Computed values

| compound | system | method | remark | result |
|---|---|---|---|---|
| wurtzite GaN doped with 33.3% Lu on the cation sites | (0001) film, -3% epitaxial strain, one Ga32Lu16N48 SQS supercell | DFT-PBEsol | not checked against measurements | thickness coupling coefficient kt² 2.3 % |
| host-network oxygen near the interface of a-In2O3 covered by a-HfO2 | 0.0 Å into the amorphous HfO2 from interface 1, total charge +1, reaction: O-H → H on another O, sought towards the channel's middle | HSE06 + transition-state theory with a kT/h prefactor | one path at one site in one model; not checked against measurements | decadic logarithm of the ZPVE-corrected rate constant of the reverse reaction in s⁻¹ at 125 °C 3.1; decadic logarithm of the ZPVE-corrected rate constant of the reverse reaction in s⁻¹ at 400 °C 7.3 |
| gaseous ZrBr2 | name: zirconium dibromide | binary-encounter-Bethe (BEB) theory on Hartree-Fock orbitals with an ωB97M-V threshold | not checked against measurements; its ionization threshold is unsure; Hartree-Fock's electronic state may differ from DFT's | ⟨σ_ion v⟩ for Maxwellian electrons at kT_e = 2 eV 7.8e-16 m³/s; ⟨σ_ion v⟩ for Maxwellian electrons at kT_e = 3 eV 4.9e-15 m³/s; ⟨σ_ion v⟩ for Maxwellian electrons at kT_e = 5 eV 2.6e-14 m³/s; ⟨σ_ion v⟩ for Maxwellian electrons at kT_e = 10 eV 1.1e-13 m³/s |
| Zn(C2H5)(acac) adsorbed on Mo(110) | acac: acetylacetonate | rev-vdW-DF2 | this method missed its lab check on binding energies; some starts fell apart, so it may be short-lived | G_ads (harmonic), 10 Pa, 200 °C -2.05 eV; G_ads (harmonic), 10 Pa, 300 °C -1.73 eV; G_ads (harmonic), 10 Pa, 400 °C -1.41 eV |
| low-density a-InGaZnO4 model with ρ = 5.53 g·cm⁻³ | Zn atom (with a share of the trapped electrons; neighbours O at 1.95, 1.99 and 2.11 Å; nearest metal Zn at 2.52 Å; 2.46 Å from the defect) at an O vacancy holding one H (charge -1; as H on metal; the missing O was bonded to 1 Ga and 3 Zn; nearest metals Zn at 2.0 Å, Ga at 2.2 Å, Zn at 2.5 Å, Zn at 2.5 Å and Zn at 2.7 Å) | DFT (r2SCAN) | such values missed their lab check; a learned potential made the glass; it may ionize in a larger cell; metals trap two of the electrons, and in HSE06 such forms are almost never as stable as charge +1 | C_Q(⁶⁷Zn) 30.8 MHz; EFG asymmetry parameter η 0.33 |
| the gas-phase dissociative ionization e⁻ + GaF3(C2H4) → GaF2(C2H4) + F⁺ + 2 e⁻ | - | r2SCAN-D4//ωB97X-D3(BJ) | not checked against measurements | thermochemical threshold at 0 K 22.60 eV |
| three-step thermal ALD of TaSi2 with Ta(CH3O)5, SiCl4 and H2 pulses, in that order, on Si-terminated TaSi2(10-12) | doses: 10 Pa for 2 s then 100 Pa for 10 s then 100 Pa for 10 s, with 5 s purges | a mean-field microkinetic model on optB88-vdW//rev-vdW-DF2 (worse than guessing on published processes) | this model missed its lab check; growth from the precursor alone may be false; the model has no sink for the precursor's carbon, so any that stays limits growth; saturation is unsure, as dense layers rebuild the surface; no growth of TaSi2, with solid SiO2 favoured; that may be false, as this functional puts deposition too far uphill; not yet steady | net growth per cycle (GPC) of Si at 400 °C -0.18 atoms/nm²; net growth per cycle (GPC) of Ta at 400 °C -0.090 atoms/nm² |
| polar o-Hf0.5Zr0.5O2 with 18.8% of the cations replaced by Tm and 4.69% of the O sites left vacant as compensation | cell and ions relaxed to zero stress, single Hf13Zr13Tm6O61 SQS cell | r2SCAN+rVV10 | not checked against measurements; the polar phase is strongly distorted | a-axis lattice constant 5.243 Å; cell parameter b 5.088 Å; c 5.130 Å |
| a-In–Ga–Zn–O with cation ratio In:Ga:Zn = 1:3:2 | O atom (bonded to 1 In and 2 Ga; to 1 In, 2 Ga and 1 Zn without the defect; 2.74 Å from the defect) at interstitial H (charge -1; as H on metal; nearest metals Ga at 1.6 Å, Ga at 2.4 Å, Zn at 2.4 Å, Ga at 2.8 Å and Zn at 2.9 Å) | DFT (r2SCAN) | such values missed their lab check; a learned potential made the glass; usually not the lowest form at this charge; includes a lasting rearrangement of the glass | C_Q (e²qQ/h) of ¹⁷O 4.38 MHz; EFG asymmetry parameter η 0.50 |
| CH3CH(CH3)O adlayer on the Si/Ti-terminated C54-TiSi2(131) surface (a < b < c) | surface cell area 1.11 nm² | rev-vdW-DF2 | not checked against measurements; a forced packing, past saturation | ΔEf per adsorbate at θ = 6.3 nm⁻² (ref. CH4(g), H2O(g), H2(g)) 1.37 eV |
| single hydrogen atom at an oxygen vacancy site in amorphous In-Ga-Zn oxide, cation ratio In:Ga:Zn = 2:1:2 | -1 charge state, H–In bond lengths 1.92 Å and 1.92 Å, shortest H···O distance 2.52 Å | DFT (r2SCAN) | a learned potential made the glass; this method's wavenumbers just missed their lab check | top harmonic frequency among the H vibrations 1210 cm-1; Bader charge on H -0.47 e |
| amorphous SiO2 sandwiched between TiN(001) electrodes with 1.7 additional O atoms/nm² | Si atom (bonded to 2 O at 1.63 to 1.73 Å, 1 C at 1.74 Å and 1 N at 1.83 Å; bonded to the added C; 1.9 Å into the amorphous SiO2 from the electrode's outer plane) at C on O's site (2.7 Å into the amorphous SiO2 from the electrode's outer plane) in a stack | DFT (r2SCAN) | one small model of the interface; atoms move off their sites | Si Bader charge (ground state) 3.16 e; number of screening electrons drawn onto the core-hole atom in states within roughly 1 eV of the Fermi energy 0.01 |